DFT results

r2SCAN gives the (10-11) surface of Co6W7 (R-3m) (4.1 Å film) an average distance from each atom to its closest neighbor of 2.397 Å, a slab thickness d between the centres of the outermost atoms of 3.238 Å and a min. internuclear distance of 2.316 Å.

r2SCAN predicts that the (1 1 0) surface of MoTa (I4/mmm) (14.4 Å film) has an average distance from each atom to its closest neighbor of 2.712 Å, a slab thickness d between the centres of the outermost atoms of 12.65 Å and a min. internuclear distance of 2.558 Å.

r2SCAN predicts that the (0 0 1) surface of Zn4Pt2Sr (P42/mnm) (10.3 Å film) has an average distance from each atom to its closest neighbor of 2.618 Å, a slab thickness d between the centres of the outermost atoms of 8.561 Å and a min. internuclear distance of 2.529 Å.

PBEsol gives the (100) surface of ScGe2 (Cmcm) (7.7 Å film) an average distance from each atom to its closest neighbor of 2.687 Å, a slab thickness d between the centres of the outermost atoms of 6.076 Å and a min. internuclear distance of 2.589 Å.

r2SCAN predicts that the (0 1 0) surface of Ga2PdY2 (C2/m) (6.4 Å film) has an average distance from each atom to its closest neighbor of 2.711 Å, a slab thickness d between the centres of the outermost atoms of 4.698 Å and a min. internuclear distance of 2.489 Å.

PBEsol predicts that the (0 1 0) surface of In2NiDy (Cmcm) (10.2 Å film) has an average distance from each atom to its closest neighbor of 2.713 Å, a slab thickness d between the centres of the outermost atoms of 8.439 Å and a min. internuclear distance of 2.623 Å.

r2SCAN gives the (0 0 1) surface of Mo8WNb3 (Immm) (9.5 Å film) an average distance from each atom to its closest neighbor of 2.609 Å, a slab thickness d between the centres of the outermost atoms of 7.978 Å and a min. internuclear distance of 2.430 Å.

r2SCAN predicts that the (10-10) surface of InAuZr (P-62m) (18.7 Å film) has an average distance from each atom to its closest neighbor of 2.791 Å, a slab thickness d between the centres of the outermost atoms of 16.94 Å and a min. internuclear distance of 2.694 Å.

PBEsol predicts that a (100)-oriented film of Al2GaPdLa (about 9 Å thick ({100} on the underlying tetragonal axes), with Si for the outermost Al) has an average distance from each atom to its closest neighbor of 2.608 Å, a thickness t measured between outermost atomic centres of 6.382 Å and a distance from a substituent to the closest unsubstituted atom of the slab of 2.448 Å.

PBEsol gives the (1 1 0) surface of Au2GeBi2 (P-1) (7.7 Å film) an average distance from each atom to its closest neighbor of 2.716 Å, a slab thickness d between the centres of the outermost atoms of 6.498 Å and a min. internuclear distance of 2.568 Å.

r2SCAN predicts that the (11-20) surface of AlHf2N (R-3m) (7.9 Å film) has an average distance from each atom to its closest neighbor of 2.336 Å, a slab thickness d between the centres of the outermost atoms of 6.314 Å and a min. internuclear distance of 2.099 Å.

HSE06 predicts that the (0 1 0) surface of SrI2 (Pbca) (15.2 Å film) has an average distance from each atom to its closest neighbor of 3.283 Å, a slab thickness d between the centres of the outermost atoms of 14.30 Å and a min. internuclear distance of 3.205 Å.